Computed values

1. zinc blende Ge₀.₅Si₀.₅, germanium-site sodium: HSE06 hybrid DFT nearest-neighbour Na–Si distance, charge state +1 2.73 Å, magnitude of the Na displacement from its lattice site for defect charge +1 0.83 Å, nearest-neighbour Na–Si distance, charge state 0 2.79 Å, magnitude of the Na displacement from its lattice site for defect charge 0 1.06 Å